GGA-PBEsol gives BaPbF6 in R-3m a calculated band-gap energy of 3.05 eV. SevenNet-0 (machine-learned potential) gives VPd3 in Pm-3m, cubic (biaxially strained by +0.8% in the (111) plane) (remark: not the ground state; without LO-TO splitting) a highest Γ-point phonon frequency of 178 1/cm. GGA-PBEsol gives In2S2Se in Immm, orthorhombic (lattice fixed to that of Sc2S2Se) a calculated direct band gap of 0.681 eV. optB88-vdW predicts that Ag3ZnIn2 in P4/mmm, tetragonal has a density of electronic states g(E) within roughly 0.2 eV on either side of the Fermi level of 0.283 states/eV per atom. GGA-PBEsol predicts that hafnium(IV) selenide in Fddd, orthorhombic has a cell volume per atom of 24.9 Å^3/atom. HSE12 gives Ge4C in R3m, rhombohedral a cell volume per atom of 18.2 Å^3/atom. GGA-PBEsol predicts that CaB2S4 in Cccm, orthorhombic has a bulk modulus of 53 GPa. LDA predicts that Ca2Pd3Ga in R-3m, rhombohedral has a calculated band-gap energy of 0.00 eV. TASK predicts that MoGaOCl4 in C2, monoclinic has a calculated band-gap energy of 0.50 eV. r²SCAN gives Zr4RhIn in P4/mmm, tetragonal (remark: without LO-TO splitting) a highest Γ-point phonon frequency of 221 1/cm. rSCAN predicts that HfNH in F-43m, cubic has a cell volume per atom of 10.1 Å^3/atom. GGA-PBEsol gives AgGa in P-6m2, hexagonal a C13 of 70.88 GPa, a C33 of 164.9 GPa, a C44 of 21.97 GPa, a ν_VRH of 0.378, a longitudinal sound speed in the polycrystalline material of 3.798 km s⁻¹ and an aggregate shear-wave velocity VS of 1.681 km s⁻¹.